First-principles data

Calculations on an O atom (bonded to 1 In and 2 Ga; 2.73 Å from the defect) at an O vacancy (charge 0; the missing O was bonded to 3 In and 1 Ga; nearest metals In at 1.7 Å, In at 2.3 Å, Ga at 2.5 Å, Ga at 2.8 Å and In at 2.8 Å) in amorphous In-Ga-Zn oxide (In:Ga:Zn = 2:3:1) with HSE06 on r2SCAN geometries (remark: such values missed their lab check; a learned potential made the glass) yield a ¹⁷O quadrupole coupling C_Q (eQV_zz/h) of 5.52 MHz.

Calculations on a single F adatom on the Ir(100) surface with GGA-PBEsol (remark: not checked against measurements) yield an adatom binding energy relative to the free atom (negative = bound) of -4.066 eV.

With r2SCAN+rVV10 with HSE06 band edges, we obtain for Ag on Mo's site in 3R-MoS2 (space group R3m) (in the growth that favours it most, with chemical potentials relative to the elements of -0.12 eV for Ag and -2.82 eV for Mo) (remark: an unsure finite-size correction; not checked against measurements) a formation energy in the -4 charge state with the Fermi level at the valence band maximum of 9.41 eV.

Calculations on an O vacancy near the a-Al2O3/monolayer-WSe2 interface (3-coordinated site (all Al) in amorphous Al2O3, 3.8 Å away from interface 2) with r2SCAN+rVV10 (remark: one site in one model; a metastable level in HSE06; a nearby site is lower; a lower state of another sort isn't counted; the same calculation in HSE06 missed its lab check) yield an E(+1/0) − E_v, 1L-WSe2 of 1.14 eV.

With HSE06 on r2SCAN geometries, we obtain for Re-doped In2O3 (Ia-3, 9.5×10²⁰ cm⁻³, 3.12% of In sites substituted) (ordered neutral dopants, site CN = 6 (O neighbors), undoped-host lattice (r2SCAN), site sym. -3, w/o SOC) (remark: not checked against measurements; unreliable, as the coarse k-mesh may polarize the carriers falsely) a total magnetic moment per dopant of 3.27 μ_B, a magnetisation projected onto the Re atom of 2.42 μ_B and a magnetic moment on the nearest neighbors of Re of 0.13 μ_B.

With ωB97M-V/SMD//B3LYP-D4, we obtain for the oxidation of the Ge–Ge bond in the germanium cluster model Ge(OH)2F–GeH3 by peracetic acid in aqueous solution (1 M etchant, +3 explicit H2O, multi-step oxidation) (remark: this method missed its lab check; probably too high, as this functional overestimates saddles with a long O-O bond) a Gibbs energy of the third transition state relative to the separated reactants (Ge-O forms, Ge-Ge breaks and O-O breaks, 25 °C) of 108.5 kJ/mol.

With RPBE//rev-vdW-DF2, we obtain for the decomposition of surface-bound MoO2Cl2 to surface-bound MoOCl2 and O on Mo(321) with 5.4 coadsorbed Si atoms per nm² (1.11 nm² of surface per periodic cell) (remark: it may split as it lands) an activation energy from the adsorbed reactant of 0.45 eV.

With PBEsol on HSE06 geometries, we obtain for Ge on Al's site next to Ge on Al's site in α-Al2O3 (space group R-3c) (charge +1, spin 1/2, about C3 symmetry, nucleus: O with 2 Al at 1.85 to 1.88 Å and 1 Ge at 1.93 Å, 2.25 Å from the atom with the most spin, mean of 3 alike) (remark: this charge is never the stable one) an a_iso(¹⁷O) of -50.2 MHz, a ¹⁷O dipolar hyperfine coupling T (A∥ = a_iso + 2T) of -10.8 MHz and a Voronoi spin population of the atom of 0.071 electrons.

With r2SCAN ΔSCF on r2SCAN+rVV10 geometries, we obtain for a surface In atom (bonded to 5 O; 1.5 Å below the adsorbate-free surface's top heavy atom) beside the adsorbed product of the step O-H* + InMe3 → O-InMe2* + CH4 on surface-hydroxylated bixbyite-structured In2O3(111) bearing 3.4 bridge-bonded OH per nm² (coverage = 0.56/nm2) (remark: its lab check passed, but had no case like this; its calibration, in a metal, may not carry over; the product may have lower forms) an In 3d5/2 binding energy (referenced to the vacuum level of the adsorbate-free surface, calibrated to one measured line) of 448.74 eV.

With r2SCAN+rVV10, we obtain for the band of the antisymmetric N-C stretch of CH3 bonded to N (3 modes per cell) at the reacting site after the step Mg-O-H* + Hf(NMe2)4 → Mg-O-Hf(NMe2)3* + HNMe2 (earlier: MgCp2 binds at O-H and loses Cp as CpH, then H2O replaces the grafted group's Cp with OH, releasing CpH) on Q³ α-cristobalite SiO2(101) surface (4.9 SiOH nm⁻²) (cell covering 1.6 square nanometres) (remark: such values missed their lab check in r2SCAN+rVV10; the product may have lower forms) a lowest harmonic normal-mode frequency within the band of 1140 1/cm, an upper end of the band's harmonic frequency range of 1176 1/cm, a vibrational wavenumber (harmonic, probing field normal to the surface) of 1176 1/cm and a harmonic wavenumber for an electric field parallel to the surface of 1156 1/cm.

With rev-vdW-DF2, we obtain for the reaction Rh(cod)(Cp)* → Rh(cyclo[CCHCHCHCH])(cod)* + H* on Rh(211) precovered with 7.9 NH per nm² (1.78 nm² cell, cod: 1,5-cyclooctadiene) (remark: this method missed its lab check on clean surfaces' barriers) an activation energy from the adsorbed reactant of 0.97 eV and an energy of the activated complex relative to the reactant in the gas phase of -0.04 eV.

Calculations on wurtzite Zn0.67Mg0.33O doped with Ge (4.17% of cation sites), charge-compensated by cation vacancies (4.17% of cation sites) (zero stress, one Zn28Mg16Ge2O48 special quasirandom structure (SQS), single-domain) with r2SCAN+rVV10 (remark: this method missed its lab check) yield a 33 component of the piezoelectric strain tensor d of 20.4 pm/V, a 31 component of the piezoelectric strain tensor d of -8.2 pm/V, a 15 component of the piezoelectric strain tensor d of -10.7 pm/V and a d33,f (clamped film, along c) of 10.51 pm/V.

Calculations on the gas-phase dissociative electron attachment e⁻ + YCl2(OSiMe3) → YCl2⁻ + OSiMe3 with CCSD(T)//ωB97X-D3(BJ) (remark: not checked against measurements) yield a thermochemical onset at 0 K of 4.32 eV.

Calculations on a surface Y atom (bonded to 5 O, and to F of the adsorbate; 1.2 Å below the adsorbate-free surface's top heavy atom) beside reacted hexafluoroacetylacetone (enol) (split into C5HF6O2 (on Y) and H (on O)) on bixbyite Y2O3 exposing an adsorbate-free (111) plane (coverage = 0.52/nm2) with r2SCAN on r2SCAN+rVV10 geometries (remark: other products may be lower) yield an Y Bader charge (ground state) of 2.18 e and an Y Bader charge (core-hole state, incl. hole charge) of 2.49 e.

With transition-state theory on r2SCAN+rVV10 with PBEsol's prefactor, we obtain for a single Zn adatom at a triangular-microfacet step edge (B step) on the (0001) face of Ti (remark: this method missed its lab check on barriers; the program warned about an electronic state; the prefactor is assumed, and may be tenfold off) a step-edge exchange rate per path for adatom descent at 25 °C of 7.6e+07 s⁻¹, a step-edge exchange rate per path for adatom descent at 100 °C of 6.2e+08 s⁻¹, a step-edge exchange rate per path for adatom descent at 250 °C of 6.9e+09 s⁻¹ and a step-edge exchange rate per path for adatom descent at 400 °C of 2.6e+10 s⁻¹.

With r2SCAN ΔSCF on r2SCAN+rVV10 geometries, we obtain for an N atom (in C6H17N2Si; bonded to 2 C and Si, and to Si of the surface; N-C 1.50 Å, N-Si 2.06 Å, N-surface Si 1.81 Å) of reacted SiMe2(NMe2)2 (split into C6H17N2Si (on N and Si) and H (on N)) on bare (0001) β-Si3N4 (coverage = 0.67/nm2) (remark: not checked against measurements; the surface is metastable, as it has a lower form; other products may be lower) a N 1s photoemission peak shift on the binding-energy scale, taking N coordinated to 2 C and one Si in vapor-phase SiMe2(NMe2)2 as zero of 2.12 eV, an initial-state N 1s binding-energy shift vs. N bound to 2 C and Si in gas-phase bis(dimethylamino)dimethylsilane of 3.61 eV and a N 1s ΔE_B, final-state part (ref. N bonded to 2 C and 1 Si in SiMe2(NMe2)2 gas) of -1.49 eV.

With HSE06 on r2SCAN geometries, we obtain for cleavage on the (111) plane of GaAs (space group F-43m) (with a stepped cut in a cell of 8.02 × 8.02 Å at 60°) (remark: not checked against measurements; may depend on the slab's thickness; may be of another magnetic state) a work of cleavage into two relaxed surfaces with the energetically most favourable structure found at the r2SCAN level of 1.753 J/m2.

Calculations on a surface N atom (bonded to 3 Al, and to B of the adsorbate; 0.1 Å below the adsorbate-free surface's top heavy atom) beside intact adsorbed BF3 on pristine AlN(10-10) (coverage = 1.08/nm2) with r2SCAN on r2SCAN+rVV10 geometries (remark: at best metastable, as a reacted form is lower; a bond of the surface opens) yield a N Bader charge (ground state) of -2.37 e and a N Bader charge (core-hole state, incl. hole charge) of -1.76 e.

With r2SCAN meta-GGA, we obtain for a free-standing (10-10) nanofilm (thickness 0.71 nm) of trigonal Ta2N (ditantalum nitride) (space group P-3m1) (8 atomic planes, both surfaces truncated at the Ta plane 0.89 Å above the next Ta plane, current in the [1-210] direction at 300 K) (remark: not checked against measurements; magnetic here, unlike the bulk, perhaps spuriously; functionals differ widely on its moments) a ballistic conductance per unit width of 6.26 G₀/nm, a conductance per unit cross-section in the ballistic limit of 0.683 ×10¹⁵ S/m², a specific ballistic conductance (G/A) divided by its bulk value of 0.972, a conductivity normalised by its bulk value at the same constant τ of 0.534 and a majority-spin fraction of the ballistic conductance of 37 %.

Calculations on Pt on a lattice site (Pt_Ge) in alpha-germanium (at the experimental lattice parameters, charge state 0) with r2SCAN meta-GGA (remark: such values missed their lab check; the ground state's spin is unsure; one k-point can split like atoms by about 0.3 eV) yield an initial-state Ge 2p BE shift vs. pristine bulk (one atom at 2.4 Å from the defect center, lower-valued of 2 distinct environments there) of -0.72 eV, a germanium 2p initial-state chemical shift in binding energy, referenced to the perfect lattice and averaged over the 3 atoms in the higher-valued of 2 distinct sets lying 2.4 Å from the centre of the defect of -0.02 eV, a mean Ge 2p BE shift vs. defect-free bulk in the initial-state approximation (3 atoms 3.9 Å from the defect centre, lower-valued of 2 groups at this distance) of -0.17 eV, a germanium 2p initial-state chemical shift in binding energy, referenced to the perfect lattice and averaged over the 6 atoms in the higher-valued of 2 distinct sets lying 3.9 Å from the centre of the defect of 0.03 eV, an initial-state Ge 2p core-level shift (CLS) in binding energy vs. pristine bulk, mean over 3 atoms 4.2 Å from the defect centre of -0.18 eV and a Ge 2p XPS binding energy shift from the pristine host (initial-state approximation, one atom 4.9 Å away from the defect center) of -0.07 eV.

Calculations on the gas-phase dissociation V(NtBu)F3 → VF3 + NtBu with r2SCAN-D4//ωB97X-D3(BJ) (remark: not checked against measurements) yield a bond dissociation energy D_0 of 4.20 eV.

With r2SCAN meta-GGA, we obtain for V on Nb's site in amorphous NbN (mean over sites) (remark: a learned potential made the glass) a Bader effective charge of V, positive for electron loss of 1.36 e, a Bader region volume of the V atom of 9.7 Å3, a V magmom of 1.30 μ_B and a first-neighbour distance of the V atom of 2.07 Å.

With PBEsol on HSE06 geometries, we obtain for the S–vacancy complex (S_O–V_O) in beta-gallia (space group C2/m) (charge +1, spin 1/2, on the O site with 3 Ga at a mean 1.91 Å and the O site with 3 Ga at a mean 1.91 Å, about C1 symmetry, nucleus: Ga with 5 O at 1.93 to 2.09 Å and 1 S at 2.37 Å, 4.5 Å from the atom with the most spin) (remark: this charge is never the stable one) a ⁶⁹Ga quadrupolar coupling constant C_Q of 6.20 MHz and a Voronoi spin population of the atom of 0.017 electrons.

Calculations on an In atom (neighbours O at 2.07, 2.08, 2.35 and 2.41 Å; H at 1.81 Å; nearest metal In at 3.22 Å; 1.81 Å from the defect) at an O vacancy with one H 2.8 Å away (charge -1; as H on metal; the missing O was bonded to 2 In and 1 Zn; the metals nearest to the vacant site are In at 1.8 Å, Zn at 1.9 Å, In at 2.5 Å, Zn at 2.7 Å and In at 3.6 Å) in non-crystalline In-Zn oxide of metal composition In:Zn = 5:1 with HSE06 on r2SCAN geometries (remark: such values missed their lab check, which had only other elements; a learned potential made the glass; it may ionize in a larger cell; metals trap two of the electrons, and in HSE06 such forms are almost never as stable as charge +1) yield a C_Q (e²qQ/h) of ¹¹⁵In of 359 MHz and a η (EFG) of 0.37.

Calculations on the band of the bend of CH bonded to two C (mixed with the C-C stretch of CH bonded to two C; the 3rd highest in wavenumber of 7 such; 2 modes per cell) at the reacting site after the step Si-H* + CoCp2 → Si-C5H5* + CoH(C5H5) on Si(100)-(2×1), with one H on each dimer atom (1.2 nm² cell) with rev-vdW-DF2 (remark: the product may have lower forms) yield an intensity-weighted band centre (harmonic) of 1072 1/cm.

With RPBE + harmonic transition-state theory on rescaled rev-vdW-DF2 geometries and vibrations, we obtain for inward transport of atomic boron at the ZrSi2 (021) facet terminated by silicon (axes c < a < b, 1.6 B atoms/nm², from its most stable site up to 2.58 Å deep to that 2.58 to 5.16 Å deep) (remark: not checked against measurements; metastable, as a structure with a displaced host atom lies lower; the saddle leads to a state with a displaced host atom) a log₁₀(k/s⁻¹) at 200 °C of -0.6, a log₁₀(k/s⁻¹) at 300 °C of 1.7 and a log₁₀(k/s⁻¹) at 400 °C of 3.3.

With r2SCAN meta-GGA, we obtain for an O atom (bonded to 1 In and 2 Ga; 3.09 Å from the defect) at an O vacancy (charge +2; the missing O was bonded to 1 In and 2 Ga; nearest metals Ga at 2.1 Å, In at 2.2 Å, Ga at 2.6 Å, Ga at 2.8 Å and In at 3.6 Å) in non-crystalline In-Ga oxide of metal composition In:Ga = 2:1 (remark: not checked against measurements; a learned potential made the glass; includes a lasting rearrangement of the glass; without the cell's charged background, about 0.2 eV higher per unit of positive charge; with the core hole its sign may differ) an O 1s binding energy shift in the initial-state approximation, relative to the O mean in the pristine film of -0.22 eV and an O 1s binding energy shift in the initial-state approximation, relative to the same atom without the defect of 0.34 eV.

With HSE06 on r2SCAN geometries, we obtain for an O atom (bonded to 3 In and 1 Zn; 3.87 Å from the defect) at an O vacancy with one H 2.2 Å away (charge -1; as H on metal; the missing O was bonded to 1 In and 2 Ga; the metals nearest to the vacant site are Ga at 1.0 Å, Ga at 1.8 Å, In at 2.7 Å, In at 3.0 Å and Zn at 3.4 Å) in amorphous In-Ga-Zn oxide (In:Ga:Zn = 2:1:1) (remark: such values missed their lab check; a learned potential made the glass; metals trap two of the electrons, and in HSE06 such forms are almost never as stable as charge +1) a ¹⁷O quadrupole coupling C_Q (eQV_zz/h) of 3.14 MHz.

Calculations on the Nb–vacancy complex (Nb_Hf–V_O) in monoclinic hafnium dioxide (space group P21/c) (+1 charge state, on the oxygen site with 4 hafnium neighbors between 2.14 and 2.25 Å) with r2SCAN meta-GGA (remark: such values missed their lab check, which had only other elements; the frozen core may make Hf's shifts 10 to 20% too large) yield an initial-state Hf 4f BE shift vs. pristine bulk (one atom at 2.7 Å from the defect center, lower-valued of 2 distinct environments there) of -0.01 eV, an initial-state Hf 4f core-level shift (CLS, binding-energy scale) from pristine bulk for one atom in the shell 2.7 Å from the defect center, higher in value of the shell's 2 site classes of 0.13 eV, a Hf 4f XPS binding energy shift from the pristine host (initial-state approximation, one atom 2.8 Å away from the defect center) of 0.09 eV, a Hf 4f XPS binding energy shift from the pristine host (initial-state approximation, one atom 3.7 Å away from the defect center) of 0.31 eV and a Hf 4f XPS binding energy shift from the pristine host (initial-state approximation, one atom 3.8 Å away from the defect center) of 0.21 eV.

Calculations on the F-43m phase of BP with Si-for-B substitution at 6.25% of the B positions (doping level 2.7×10²¹ cm⁻³) (neutral dopants in a periodic supercell, undoped r2SCAN lattice parameters, without SOC) with r2SCAN meta-GGA (remark: the same calculation in HSE06 missed its lab check) yield an electron optical mass (pristine host, rigid-band model, same carrier concentration) of 0.443 m₀ and an unscreened plasma energy E_p for an equal density of conduction electrons in the frozen band structure of the undoped crystal of 2.89 eV.

With ωB97X-D3(BJ), we obtain for the W(CH3)6 + HBr → W(CH3)5Br + CH4 protolysis transition state in the gas phase (singlet reaction channel) a distance between the H and C atoms of the bond being made of 1.75 Å and a Mayer bond order of the forming H-C bond of 0.14.

With binary-encounter-Bethe (BEB) theory on G0W0 levels//ωB97X-D3(BJ), we obtain for gaseous Mg(iPr-amd) (name: (N,N'-diisopropylacetamidinato)magnesium) (remark: this method missed its lab check) a σ_max (total electron-impact ionization) of 30.7 Å².